Computed values

Q: What does binary-encounter-Bethe (BEB) theory on Hartree-Fock orbitals with an ωB97M-V threshold give for gaseous BH2Br (name: bromoborane) (remark: not checked against measurements)?
A: The total electron impact ionisation cross-section at 12 eV is 0.182 Å², the total electron impact ionisation cross-section at 15 eV is 1.05 Å², the total electron impact ionisation cross-section at 20 eV is 2.74 Å², the total electron impact ionisation cross-section at 30 eV is 4.91 Å², the total electron impact ionisation cross-section at 50 eV is 6.41 Å² and the total electron impact ionisation cross-section at 70 eV is 6.56 Å².

Task: estimate the binary-encounter-Bethe (BEB) theory on Hartree-Fock orbitals with an ωB97M-V threshold result for gaseous NtBu (name: tert-butylnitrene) (remark: not checked against measurements).
Answer: total electron impact ionisation cross-section at 12 eV 0.214 Å², total electron impact ionisation cross-section at 15 eV 0.903 Å², total electron impact ionisation cross-section at 20 eV 3.38 Å², total electron impact ionisation cross-section at 30 eV 7.38 Å², total electron impact ionisation cross-section at 50 eV 11.0 Å² and total electron impact ionisation cross-section at 70 eV 11.8 Å²

Task: estimate the binary-encounter-Bethe (BEB) theory on Hartree-Fock orbitals with an ωB97M-V threshold result for gaseous TaO2Cl (name: chlorodioxotantalum) (remark: not checked against measurements; Hartree-Fock's electronic state may differ from DFT's).
Answer: total electron impact ionisation cross-section at 12 eV 0.0855 Å², total electron impact ionisation cross-section at 15 eV 0.745 Å², total electron impact ionisation cross-section at 20 eV 2.95 Å², total electron impact ionisation cross-section at 30 eV 5.96 Å², total electron impact ionisation cross-section at 50 eV 8.63 Å² and total electron impact ionisation cross-section at 70 eV 9.44 Å²

Task: estimate the binary-encounter-Bethe (BEB) theory on Hartree-Fock orbitals with an ωB97M-V threshold result for gaseous InCl3(CO) (name: carbonyltrichloroindium) (remark: not checked against measurements).
Answer: total electron impact ionisation cross-section at 12 eV 0.128 Å², total electron impact ionisation cross-section at 15 eV 1.81 Å², total electron impact ionisation cross-section at 20 eV 5.22 Å², total electron impact ionisation cross-section at 30 eV 9.91 Å², total electron impact ionisation cross-section at 50 eV 14.0 Å² and total electron impact ionisation cross-section at 70 eV 15.0 Å²

Task: estimate the binary-encounter-Bethe (BEB) theory on Hartree-Fock orbitals with an ωB97M-V threshold result for gaseous HfOI2 (name: diiodooxohafnium) (remark: not checked against measurements; Hartree-Fock's electronic state may differ from DFT's).
Answer: total electron impact ionisation cross-section at 12 eV 0.944 Å², total electron impact ionisation cross-section at 15 eV 3.70 Å², total electron impact ionisation cross-section at 20 eV 7.64 Å², total electron impact ionisation cross-section at 30 eV 12.0 Å², total electron impact ionisation cross-section at 50 eV 14.7 Å² and total electron impact ionisation cross-section at 70 eV 14.9 Å²

Q: What does binary-encounter-Bethe (BEB) theory on Hartree-Fock orbitals with an ωB97M-V threshold give for gaseous Ga(OAc)3 (name: tris(acetato)gallium) (remark: not checked against measurements)?
A: The total electron impact ionisation cross-section at 12 eV is 0.337 Å², the total electron impact ionisation cross-section at 15 eV is 1.47 Å², the total electron impact ionisation cross-section at 20 eV is 5.25 Å², the total electron impact ionisation cross-section at 30 eV is 12.5 Å², the total electron impact ionisation cross-section at 50 eV is 19.8 Å² and the total electron impact ionisation cross-section at 70 eV is 22.3 Å².

Task: estimate the binary-encounter-Bethe (BEB) theory on Hartree-Fock orbitals with an ωB97M-V threshold result for gaseous Nb(vinyl)Cl4 (name: tetrachloro(vinyl)niobium) (remark: not checked against measurements; Hartree-Fock's electronic state may differ from DFT's).
Answer: total electron impact ionisation cross-section at 12 eV 0.257 Å², total electron impact ionisation cross-section at 15 eV 2.05 Å², total electron impact ionisation cross-section at 20 eV 6.94 Å², total electron impact ionisation cross-section at 30 eV 13.6 Å², total electron impact ionisation cross-section at 50 eV 19.0 Å² and total electron impact ionisation cross-section at 70 eV 20.1 Å²

Task: estimate the binary-encounter-Bethe (BEB) theory on Hartree-Fock orbitals with an ωB97M-V threshold result for gaseous TaF4(OiPr) (name: tetrafluoro(isopropoxo)tantalum) (remark: not checked against measurements; Hartree-Fock's electronic state may differ from DFT's).
Answer: total electron impact ionisation cross-section at 12 eV 0.0176 Å², total electron impact ionisation cross-section at 15 eV 0.464 Å², total electron impact ionisation cross-section at 20 eV 2.48 Å², total electron impact ionisation cross-section at 30 eV 7.44 Å², total electron impact ionisation cross-section at 50 eV 12.6 Å² and total electron impact ionisation cross-section at 70 eV 14.6 Å²

Q: What does binary-encounter-Bethe (BEB) theory on Hartree-Fock orbitals with an ωB97M-V threshold give for gaseous FeOCl (name: chlorooxoiron) (remark: not checked against measurements; its ionization threshold is unsure; Hartree-Fock's electronic state may differ from DFT's; a ground state's spin is unsure)?
A: The total electron impact ionisation cross-section at 12 eV is 0.0375 Å², the total electron impact ionisation cross-section at 15 eV is 0.773 Å², the total electron impact ionisation cross-section at 20 eV is 2.31 Å², the total electron impact ionisation cross-section at 30 eV is 4.48 Å², the total electron impact ionisation cross-section at 50 eV is 6.47 Å² and the total electron impact ionisation cross-section at 70 eV is 7.06 Å².

Q: What does binary-encounter-Bethe (BEB) theory on Hartree-Fock orbitals with an ωB97M-V threshold give for gaseous FeO2 (name: iron dioxide) (remark: not checked against measurements; its ionization threshold is unsure; Hartree-Fock's electronic state may differ from DFT's; a ground state's spin is unsure)?
A: The total electron impact ionisation cross-section at 12 eV is 0.0917 Å², the total electron impact ionisation cross-section at 15 eV is 0.603 Å², the total electron impact ionisation cross-section at 20 eV is 1.65 Å², the total electron impact ionisation cross-section at 30 eV is 3.28 Å², the total electron impact ionisation cross-section at 50 eV is 4.93 Å² and the total electron impact ionisation cross-section at 70 eV is 5.54 Å².

Q: What does binary-encounter-Bethe (BEB) theory on Hartree-Fock orbitals with an ωB97M-V threshold give for gaseous BHMe2 (name: dimethylborane) (remark: not checked against measurements)?
A: The total electron impact ionisation cross-section at 12 eV is 0.0815 Å², the total electron impact ionisation cross-section at 15 eV is 0.688 Å², the total electron impact ionisation cross-section at 20 eV is 2.65 Å², the total electron impact ionisation cross-section at 30 eV is 5.50 Å², the total electron impact ionisation cross-section at 50 eV is 7.78 Å² and the total electron impact ionisation cross-section at 70 eV is 8.23 Å².

Task: estimate the binary-encounter-Bethe (BEB) theory on Hartree-Fock orbitals with an ωB97M-V threshold result for gaseous GaCl3(OH2) (name: aquatrichlorogallium) (remark: not checked against measurements).
Answer: total electron impact ionisation cross-section at 12 eV 0.0701 Å², total electron impact ionisation cross-section at 15 eV 1.55 Å², total electron impact ionisation cross-section at 20 eV 4.76 Å², total electron impact ionisation cross-section at 30 eV 9.12 Å², total electron impact ionisation cross-section at 50 eV 12.8 Å² and total electron impact ionisation cross-section at 70 eV 13.7 Å²

Q: What does binary-encounter-Bethe (BEB) theory on Hartree-Fock orbitals with an ωB97M-V threshold give for gaseous GeF2Cl (name: chlorodifluorogermyl radical) (remark: not checked against measurements)?
A: The total electron impact ionisation cross-section at 12 eV is 0.0775 Å², the total electron impact ionisation cross-section at 15 eV is 0.440 Å², the total electron impact ionisation cross-section at 20 eV is 1.68 Å², the total electron impact ionisation cross-section at 30 eV is 4.05 Å², the total electron impact ionisation cross-section at 50 eV is 6.32 Å² and the total electron impact ionisation cross-section at 70 eV is 7.05 Å².

Q: What does binary-encounter-Bethe (BEB) theory on Hartree-Fock orbitals with an ωB97M-V threshold give for gaseous ZrMeCl3 (name: trichloro(methyl)zirconium) (remark: not checked against measurements; Hartree-Fock's electronic state may differ from DFT's)?
A: The total electron impact ionisation cross-section at 12 eV is 0.160 Å², the total electron impact ionisation cross-section at 15 eV is 1.48 Å², the total electron impact ionisation cross-section at 20 eV is 5.48 Å², the total electron impact ionisation cross-section at 30 eV is 10.6 Å², the total electron impact ionisation cross-section at 50 eV is 14.7 Å² and the total electron impact ionisation cross-section at 70 eV is 15.5 Å².

Task: estimate the binary-encounter-Bethe (BEB) theory on Hartree-Fock orbitals with an ωB97M-V threshold result for gaseous YCl2(OMe) (name: dichloro(methoxo)yttrium) (remark: not checked against measurements; Hartree-Fock's electronic state may differ from DFT's).
Answer: total electron impact ionisation cross-section at 12 eV 0.173 Å², total electron impact ionisation cross-section at 15 eV 2.07 Å², total electron impact ionisation cross-section at 20 eV 5.44 Å², total electron impact ionisation cross-section at 30 eV 9.88 Å², total electron impact ionisation cross-section at 50 eV 13.6 Å² and total electron impact ionisation cross-section at 70 eV 14.4 Å²

Task: estimate the binary-encounter-Bethe (BEB) theory on Hartree-Fock orbitals with an ωB97M-V threshold result for gaseous Si(OH)2(OEt)2 (name: diethoxydihydroxysilane) (remark: not checked against measurements).
Answer: total electron impact ionisation cross-section at 12 eV 0.136 Å², total electron impact ionisation cross-section at 15 eV 1.05 Å², total electron impact ionisation cross-section at 20 eV 4.55 Å², total electron impact ionisation cross-section at 30 eV 10.8 Å², total electron impact ionisation cross-section at 50 eV 16.7 Å² and total electron impact ionisation cross-section at 70 eV 18.5 Å²

Q: What does binary-encounter-Bethe (BEB) theory on Hartree-Fock orbitals with an ωB97M-V threshold give for gaseous HfF(OH)3 (name: fluorotrihydroxohafnium) (remark: not checked against measurements; Hartree-Fock's electronic state may differ from DFT's)?
A: The total electron impact ionisation cross-section at 12 eV is 0.0284 Å², the total electron impact ionisation cross-section at 15 eV is 0.455 Å², the total electron impact ionisation cross-section at 20 eV is 2.10 Å², the total electron impact ionisation cross-section at 30 eV is 5.12 Å², the total electron impact ionisation cross-section at 50 eV is 8.08 Å² and the total electron impact ionisation cross-section at 70 eV is 9.28 Å².

Q: What does binary-encounter-Bethe (BEB) theory on Hartree-Fock orbitals with an ωB97M-V threshold give for gaseous CrF2 (name: chromium difluoride) (remark: not checked against measurements; Hartree-Fock's electronic state may differ from DFT's)?
A: The total electron impact ionisation cross-section at 12 eV is 0.0518 Å², the total electron impact ionisation cross-section at 15 eV is 0.152 Å², the total electron impact ionisation cross-section at 20 eV is 0.920 Å², the total electron impact ionisation cross-section at 30 eV is 2.45 Å², the total electron impact ionisation cross-section at 50 eV is 4.03 Å² and the total electron impact ionisation cross-section at 70 eV is 4.73 Å².

Task: estimate the binary-encounter-Bethe (BEB) theory on Hartree-Fock orbitals with an ωB97M-V threshold result for gaseous MnO2 (name: manganese dioxide) (remark: not checked against measurements; its ionization threshold is unsure; Hartree-Fock's electronic state may differ from DFT's).
Answer: total electron impact ionisation cross-section at 12 eV 0.0534 Å², total electron impact ionisation cross-section at 15 eV 0.346 Å², total electron impact ionisation cross-section at 20 eV 1.23 Å², total electron impact ionisation cross-section at 30 eV 2.80 Å², total electron impact ionisation cross-section at 50 eV 4.41 Å² and total electron impact ionisation cross-section at 70 eV 5.05 Å²